DFT results

r²SCAN run on Ca₂AgAl₇ in No. 99 finished: principal EFG component Vzz at the Ag site = -6.78 ×10²¹ V/m², quadrupole asymmetry parameter for silver = 0.00